| crystal | space group | case | functional | result | measured |
|---|---|---|---|---|---|
| Ni2Si | Pnma | (101) slab, NSP calculation | r²SCAN | work function 4.95 eV | Ni2Si (Pnma): work function 4.79 eV (polycrystal) |
| GdFeO3-type RuSrO3 | - | (001) slab | r²SCAN | surface formation energy 1.35 J m-2 | - |
| CrTaCa2C2N2 | P63/mmc | - | r²SCAN | compression modulus 179 GPa | - |
| IrMn3Si | P213 | - | r²SCAN | formation energy from the elements -0.48 eV per atom | - |
| Au5Ru3 | Pmmn | - | r²SCAN | formation energy from the elements 0.05 eV per atom | - |
| Y2CeH6 | Immm | - | r²SCAN | mean atomic volume 12.5 Å3/atom | - |
| La2CuCrO6 | P-1 | - | r2SCAN+U | largest site-resolved magnetic moment 1.70 Bohr magnetons; net magnetization 0.00 T; energy change from FM to the most stable non-FM ordering -192 meV per magnetic atom | - |
| W7Ti | P4/mmm | - | r²SCAN | shear modulus 134 GPa; Young's modulus 347 GPa | - |
| AlFe3Mg7Ag7O3F27 | P3 | - | r²SCAN | calculated bandgap 1.17 eV | - |
| V2P | Pnma | (210) surface | r²SCAN | surface formation energy 1.87 J m-2 | - |
| Mn5TeCl9 | P21/c | - | r2SCAN+rVV10 | mass density 3.57 g/cm³; decomposition energy (negative if stable) 31 meV per atom; cohesion energy 3.62 eV per atom | - |
| ScSi2O6 | C2/m | - | r²SCAN | mass density 2.61 g/cm³; decomposition energy (negative if stable) 153 meV per atom; cohesion energy 6.34 eV per atom | - |